First-principles data

Q: What does r²SCAN give for the point defect Li_Zn in rhombohedral Ba₂PtCuZn₆ [R3̄m, #166] (1-in-18 replacement)?
A: The density of states within about 0.4 eV of the Fermi level is 0.485 states/eV per atom.

Task: estimate the r²SCAN result for a (112̄0)-oriented surface of rhombohedral Fe₃Co₃Ni [R3m, #160] (t_film = 3.7 Å).
Answer: surface energy 2.42 J/m2

Q: What does PBEsol+U give for trigonal HfTi₃Zr₄O₄ [P3m1, #156] (remark: doubtful: it includes the strain energy of another functional's geometry)?
A: The energy of mixing from HfZrO and TiZrO in the P3m1 structure is 0.854 meV/atom.

Task: estimate the HSE12s result for monoclinic SrCuGe₂ [P2₁/m, #11].
Answer: calculated band gap 0.00 eV

Task: estimate the HSE06 result for tetragonal Ta₄Pt [I4/m, #87] (remark: doubtful: it includes the strain energy of another functional's geometry).
Answer: formation energy -0.35 eV/atom

Q: What does r²SCAN give for cubic MoPd₁₂ [Im3̄, #204]?
A: The density of states within about 0.4 eV of the Fermi level is 1.121 states/eV per atom.

Q: What does LDA give for the (11-20) surface of InAl3P2Sb2 [P3m1] (8.3 Å film)?
A: The calculated smallest direct gap is 1.384 eV.

Q: What does AM05 give for the point defect P_O (next to 1 W) in hexagonal tungsten trioxide (WO₃) [P6₃/mcm, #193] (1-in-18 replacement) (remark: doubtful: the moment doesn't fit the electron count, so bands are partly filled on this k-mesh)?
A: The net spin moment of the cell is 0.797 μB and the largest spin moment on one atom is 0.547 μB.

Q: What does TASK give for tetragonal Ca₂Ir₄Ga₃Sn [P4̄m2, #115]?
A: The density of states within about 0.4 eV of the Fermi level is 0.356 states/eV per atom.

Q: What does PBEsol+D3(BJ) give for orthorhombic Al₄As₃Sb [I2₁2₁2₁, #24]?
A: The calculated widest gap near the Fermi level is 1.233 eV and the calculated gap between filled and empty levels is 1.233 eV.

Q: What does sX-LDA give for a (100)-oriented surface of tetragonal In₃Ga₂P₅ [I4̄m2, #119] (t_film = 8.0 Å)?
A: The ionization energy is 5.57 eV.

Q: What does PBEsol give for the neutral point defect V_In (site 4 of 6) in monoclinic In₃NP₂ [Cm, #8] (pure-element reservoirs, 36-atom supercell)?
A: The formation energy is 2.23 eV.

Task: estimate the PBEsol result for tetragonal CrMn₂Ga [P4/mmm, #123] (remark: doubtful).
Answer: density of states within about 0.2 eV of the Fermi level 0.963 states/eV per atom, mean Fermi velocity 1.882 10⁵ m/s, spin polarisation near the Fermi level -63.76 %, shear modulus (Hill average) 97.55 GPa, Young's modulus (Hill average) 256.1 GPa and elastic constant C11 354.9 GPa

Q: What does PBEsol give for a (101)-oriented surface of tetragonal Ti₂Ni [I4/mcm, #140] (t_film = 13.2 Å)?
A: The surface energy is 2.20 J/m2.

Task: estimate the PET-OMat-S (machine-learned potential) result for the neutral point defect V_Ge in rhombohedral La₈Ge₃AsTe₄ [R3̄m, #166] (pure-element reservoirs, 32-atom supercell).
Answer: formation energy 2.35 eV

Task: estimate the LDA result for Bi substituting for Te (site 2 of 2) in Cu2CdSnSTe3 [Cm] (1 in 12) (remark: doubtful: a missing or small moment may come from starting with too little spin, or none).
Answer: calculated gap between filled and empty levels 0.000 eV

Q: What does r2SCAN+D3(BJ)-ATM give for the point defect Y_Pt in Cr3Si-type Nb₃Pt (1-in-8 replacement)?
A: The density of states within about 0.4 eV of the Fermi level is 0.987 states/eV per atom.

Task: estimate the PBEsol result for the neutral point defect Siᵢ in trigonal Y₃AuAl₃Si₂ [P31m, #157] (pure-element reservoirs, 27-atom supercell).
Answer: formation energy 2.93 eV

Q: What does HSE06 give for P substituting for Zn in ZnWO4 [P2/c] (1 in 8)?
A: The lattice constant a is 4.679 Å, the lattice constant b is 5.840 Å, the lattice constant c is 4.939 Å, the mean distance from the doped site to its 6 nearest neighbours is 2.212 Å and the change in volume per atom is 1.847 %.

Q: What does TM give for orthorhombic SrNi₂Zn₃ [Cmcm, #63]?
A: The calculated band gap is 0.00 eV.

Q: What does PBEsol give for the (010) surface of MgCd3Te4 [Cm] (11.5 Å film)?
A: The calculated smallest direct gap is 1.722 eV.

Task: estimate the WC result for a (001)-oriented surface of monoclinic PdNi [C2/m, #12] (t_film = 8.6 Å) (remark: doubtful: it includes the strain energy of another functional's geometry).
Answer: surface energy 2.17 J/m2

Q: What does r2SCAN+D3(BJ)-ATM give for a sheet of trigonal Ac₂SiBr₂ [P3̄m1, #164] (1 ML)?
A: The ionization energy is 4.75 eV.

Task: estimate the HSE06 result for a (110)-oriented surface of tetragonal CoCu₈ [I4/mmm, #139] (t_film = 10.6 Å).
Answer: density of states within about 0.2 eV of the Fermi level 0.237 states/eV per atom, spin polarisation near the Fermi level -6.63 % and largest spin moment on one atom 1.975 μB

Q: What does HSE06 give for the point defect Zr_Hf in cubic HfMoCr₄ [F4̄3m, #216] (1-in-4 replacement)?
A: The density of states within about 0.4 eV of the Fermi level is 0.624 states/eV per atom.

Task: estimate the HSE06 result for the (110) surface of CsCl-type CsH [Pm-3m] (7.9 Å film) (remark: doubtful: the cell, or its vacuum, may be too small for this result).
Answer: electron affinity 0.65 eV

Q: What does WC give for a (001)-oriented surface of tetragonal HfTaGe [I4/mmm, #139] (t_film = 14.6 Å)?
A: The density of states within about 0.2 eV of the Fermi level is 0.565 states/eV per atom.

Q: What does optPBE-vdW give for a (110)-oriented surface of tetragonal CoNi₃ [P4/mmm, #123] (t_film = 5.2 Å)?
A: The work function is 5.07 eV.

Q: What does LDA give for orthorhombic Ga₂AlP₂Sb [Imm2, #44] (remark: doubtful)?
A: The mean electron effective mass is 0.19 m_e.

Task: estimate the HSE03 result for a (001)-oriented surface of orthorhombic TaNbGe [Pnma, #62] (t_film = 16.9 Å) (remark: doubtful: it includes the strain energy of another functional's geometry).
Answer: surface energy 2.40 J/m2

Q: What does r²SCAN give for the point defect Ta_W in hexagonal WMoO₄ [P6̄m2, #187] (+2% biaxial strain in the (0001) plane, 1/4 doping) (remark: doubtful: it includes the strain energy of another functional's geometry)?
A: The substitution energy is -1.73 eV.

Q: What does SOGGA give for rhombohedral MgY₂GeO₆ [R3̄, #148]?
A: The calculated widest gap near the Fermi level is 4.942 eV and the calculated gap between filled and empty levels is 4.942 eV.